DFT results

With HISS, we obtain for orthorhombic MnRe<sub>5</sub>Cd<sub>2</sub>Ge<sub>4</sub> (Cmmm) (remark: not the ground state; doubtful: the cell and its end members may not have kept one structure) an energy of mixing from Mn3CdGe2 and Re3CdGe2 in the P6/mmm structure of -54.58 meV/atom.